Computed values

Task: estimate the Boltzmann equation in r2SCAN result for chalcopyrite BeP₂Sn (temperature: 300).
Answer: avg. lattice thermal conductivity (LTC) at 300 K with the r2SCAN meta-GGA 35.6 W m⁻¹ K⁻¹, lowest principal lattice thermal conductivity at 300 K from the phonon Boltzmann equation with r2SCAN force constants 33.05 W m⁻¹ K⁻¹, ratio of largest to smallest principal lattice thermal conductivity at 300 K from the phonon Boltzmann equation at the r²SCAN level 1.11, average relative linewidth ⟨Γ/ω⟩ at 300 K from the r2SCAN phonon Boltzmann equation 0.28 % and relative coherence contribution to the lattice thermal conductivity at 300 K (BTE, r2SCAN) 0.39 %

Q: What does Boltzmann equation in r2SCAN give for As₁₀Be₉CuLuMn₄ (Cm) (temperature: 300) (remark: without scattering by spins)?
A: The avg. lattice thermal conductivity (LTC) at 300 K with the r2SCAN meta-GGA is 1.77 W m⁻¹ K⁻¹.

Task: estimate the Boltzmann equation in r2SCAN result for Al₂BeS₄ (Fd3̄m) (temperature: 300).
Answer: avg. lattice thermal conductivity (LTC) at 300 K with the r2SCAN meta-GGA 14.3 W m⁻¹ K⁻¹, lowest principal lattice thermal conductivity at 300 K from the phonon Boltzmann equation with r2SCAN force constants 14.25 W m⁻¹ K⁻¹, ratio of largest to smallest principal lattice thermal conductivity at 300 K from the phonon Boltzmann equation at the r²SCAN level 1.00, average relative linewidth ⟨Γ/ω⟩ at 300 K from the r2SCAN phonon Boltzmann equation 0.91 % and relative coherence contribution to the lattice thermal conductivity at 300 K (BTE, r2SCAN) 3.79 %

Task: estimate the Boltzmann equation in r2SCAN result for zinc-blende ZnS (F-43m) (temperature: 300).
Answer: avg. lattice thermal conductivity (LTC) at 300 K with the r2SCAN meta-GGA 36.0 W m⁻¹ K⁻¹, lowest principal lattice thermal conductivity at 300 K from the phonon Boltzmann equation with r2SCAN force constants 35.96 W m⁻¹ K⁻¹, ratio of largest to smallest principal lattice thermal conductivity at 300 K from the phonon Boltzmann equation at the r²SCAN level 1.00, average relative linewidth ⟨Γ/ω⟩ at 300 K from the r2SCAN phonon Boltzmann equation 1.79 % and relative coherence contribution to the lattice thermal conductivity at 300 K (BTE, r2SCAN) 1.07 %
Experiment gives it a thermal conductivity of 26.5 W/(m K) (zincblende, 273 K).